Calculated properties

silver zinc phosphate in P2_1, monoclinic, O interstitial by r2SCAN with HSE06 band edges -> unpaired-spin count for q = 0 2
sodium gallate in Pna2_1, orthorhombic, O interstitial by r2SCAN with HSE06 band edges -> unpaired-spin count for q = +2 2
ScInO3 in R-3, rhombohedral, Sc interstitial by r2SCAN with HSE06 band edges (remark: further charges may be stable) -> unpaired-spin count for q = +1 0.00
RbNa2BO3 in Pmmn, orthorhombic, B interstitial by r2SCAN with HSE06 band edges (remark: further charges may be stable) -> unpaired-spin count for q = +1 0.00
ordered Hf0.75Zr0.25O2 in I-42m, tetragonal, Hf monovacancy, crystallographic site 4d, (x, y, z) = (0, 0.5, 0.25) by r2SCAN with HSE06 band edges (remark: From another starting structure this defect rearranged the whole cell, so a lower form exists, its energies are upper limits, and its levels may be wrong) -> unpaired-spin count for q = 0 0.00, unpaired-spin count for q = -1 1, unpaired-spin count for q = -2 0.00
B-niobium pentoxide, Ti on the Nb site by r2SCAN with HSE06 band edges -> unpaired-spin count for q = +1 0.00
aluminum tantalate in C2/m, monoclinic, Ta monovacancy by r2SCAN with HSE06 band edges -> unpaired-spin count for q = +3 2
BiZn2VO6 in P-1, triclinic, Mo on the vanadium site by r2SCAN with HSE06 band edges -> unpaired-spin count for q = -1 2
Cu3SbSe3 in Pnma, orthorhombic, Se interstitial by r2SCAN with HSE06 band edges -> unpaired-spin count for q = 0 0.00, unpaired-spin count for q = -1 1, unpaired-spin count for q = -2 0.00
xenotime YPO4 in I41/amd, Zr on Y's site by r2SCAN with HSE06 band edges -> unpaired-spin count for q = -1 2
Mg4ZrN4 in P-1, triclinic, Zr interstitial by r2SCAN with HSE06 band edges (remark: further charges may be stable) -> unpaired-spin count for q = +4 0.00, unpaired-spin count for q = +3 1, unpaired-spin count for q = +2 0.00
Ca2BiVO6 in Cmc2_1, orthorhombic, N on the O site, crystallographic site 4a located at 0, 0.05, 0.32 by r2SCAN with HSE06 band edges -> unpaired-spin count for q = 0 1
ekanite (Ca2ThSi8O20), Nb on the Th site by r2SCAN with HSE06 band edges -> unpaired-spin count for q = -1 2
Mg4ZnO5 in C2/m, interstitial H by r2SCAN with HSE06 band edges -> unpaired-spin count for q = +1 0.00, unpaired-spin count for q = 0 1, unpaired-spin count for q = -1 0.00
BaW2TeO9 in P2_1, monoclinic, Nb on the W site, crystallographic site 2a located at 0.28, 0.52, 0.26 by r2SCAN with HSE06 band edges -> unpaired-spin count for q = 0 1, unpaired-spin count for q = -1 0.00
delafossite copper scandium oxide in R-3m, rhombohedral, Sc-on-Cu antisite by r2SCAN with HSE06 band edges (remark: further charges may be stable) -> unpaired-spin count for q = -4 0.00
orthorhombic aluminum molybdate, Al interstitial by r2SCAN with HSE06 band edges -> unpaired-spin count for q = +1 2
zirconium tetrafluoride in P2_1/c, monoclinic, Nb on the Zr site by r2SCAN with HSE06 band edges -> unpaired-spin count for q = -1 2
Mg3WO6 in R-3, W on Mg's site by r2SCAN with HSE06 band edges (remark: further charges may be stable) -> unpaired-spin count for q = 0 2
Mg8B5N10I in Imma, orthorhombic, C on the N site, on the 16j site with fractional coordinates 0.14, 0.12, 0.1 by r2SCAN with HSE06 band edges -> unpaired-spin count for q = +1 2
Sr4Hf3SnO12 in P-1, triclinic, Sn monovacancy by r2SCAN with HSE06 band edges -> unpaired-spin count for q = +4 2
Sr2GaNbO6 in I4/m, tetragonal, Nb monovacancy by r2SCAN with HSE06 band edges -> unpaired-spin count for q = 0 1
ordered Hf0.25Zr0.75O2 in I-42m, tetragonal, Hf monovacancy by r2SCAN with HSE06 band edges -> unpaired-spin count for q = 0 0.00
Ca4GeN4 in P2_1/c, monoclinic, Ca-on-Ge antisite by r2SCAN with HSE06 band edges -> unpaired-spin count for q = 0 0.00, unpaired-spin count for q = -1 1, unpaired-spin count for q = -2 0.00
scheelite yttrium niobate, Nb monovacancy by r2SCAN with HSE06 band edges -> unpaired-spin count for q = +3 2
CaMg(AsO4)F in C2/c, Mo on As's site by r2SCAN with HSE06 band edges -> unpaired-spin count for q = -1 2
alpha-bismuth tantalate, Ta monovacancy by r2SCAN with HSE06 band edges -> unpaired-spin count for q = +3 2
Al4CO4 in Cmc21, Al on C's site by r2SCAN with HSE06 band edges (remark: further charges may be stable) -> unpaired-spin count for q = +3 0.00, unpaired-spin count for q = +2 1, unpaired-spin count for q = +1 0.00, unpaired-spin count for q = -1 0.00
tricalcium tungstate in R-3, rhombohedral, Ca interstitial by r2SCAN with HSE06 band edges (remark: further charges may be stable) -> unpaired-spin count for q = 0 2
Zn2Ti3O8 in P4332, Ti vacancy by r2SCAN with HSE06 band edges -> unpaired-spin count for q = +2 2
magnesium chromate in Cmcm, orthorhombic, O monovacancy, Wyckoff position 8f (0, 0.25, 0.04) by r2SCAN with HSE06 band edges (remark: further charges may be stable) -> unpaired-spin count for q = 0 2
double perovskite Ba2MgWO6 in Fm-3m, Ba on Mg's site by r2SCAN with HSE06 band edges -> unpaired-spin count for q = +2 0.00, unpaired-spin count for q = +1 1, unpaired-spin count for q = 0 0.00